sulfur diffusion along the Σ11 (332)[1-10] symmetric tilt grain boundary in face-centered cubic copper by PBEsol (remark: the same calculation in r2SCAN missed its lab check) -> migration barrier of the pair of substitutional S and a vacancy on Cu sites (along [1-10]) 0.93 eV, migration barrier of the pair of substitutional S and a vacancy on Cu sites (along [11-3]) 1.10 eV, migration barrier of the S interstitial or interstitialcy (along [1-10]) 0.65 eV, migration barrier of the S interstitial or interstitialcy (along [11-3]) 1.73 eV